First-principles data

Q: What does r²SCAN give for PdCu5Si2 (Immm)?
A: The resistivity times mean free path along worst axis is 11.5 ×10⁻¹⁶ Ω m².

Q: What does r²SCAN give for rhombohedral Zr₂AlN (R-3m)?
A: The elastic constant (C11) is 283 GPa, the elastic constant (C12) is 64.9 GPa, the elastic constant (C13) is 94.3 GPa, the elastic constant (C33) is 236 GPa, the elastic constant (C44) is 87.4 GPa and the elastic constant (C14) is 40.7 GPa.